{"formula": "ordered Mg0.5Zn0.5S", "sg": "Pna21, #33", "case": "(320) face", "xc": "r2SCAN+rVV10", "surface formation energy [J/m^2]": 0.68}
{"formula": "Ca2HfO4", "sg": "Pbam, #55", "xc": "r²SCAN", "phonon thermal conductivity κ_ph in the direction where it is highest, from the Boltzmann equation with r2SCAN at 300 K [W/(m K)]": 14.84}
{"formula": "MgNiGe", "sg": "Pnma, #62", "case": "(101) face, non-spin-polarized", "xc": "r²SCAN", "surface formation energy [J/m^2]": 1.05}
{"formula": "Cs3AlO3", "sg": "P21/c, #14", "xc": "r2SCAN+rVV10", "E_form [eV per atom]": -2.16}